Computed values

formula & symmetry & system & functional & result & lab value \\
\hline
C1 Nb3 & Pmmn & dilute Pd dopant & r²SCAN & heat of solution of Pd 1.49 eV; heat of solution of Pd at saturation 2.48 eV; change of volume by one atom of Pd -2.7 Å³ & - \\
Ga2AlN3 & Imm2 & - & HSE06 with spin-orbit coupling where it matters, over all directions & mean electron mass 0.25 m_e & - \\
wurtzite boron monophosphide & - & - & HSE & calculated band gap 1.70 eV & BP (zinc blende, F-43m): band gap 2.0 eV \\
Mg1 Ni2 & Fd-3m & - & r2SCAN+rVV10 & bulk modulus 142 GPa & - \\